Computed values

Calculations on CaCl2H4O2 (space group C2/m) with DFT-PBEsol yield a density of 1.656 g/cm³, a mean distance to the nearest neighbour of 1.391 Å, a lattice constant a of 8.934 Å, a lattice constant b of 8.803 Å, a lattice constant c of 4.053 Å and a β of the conventional cell of 112.3 °. In experiments on CaCl2H4O2 (Pbcn), the density is 1.85 g/cm³ (298 K).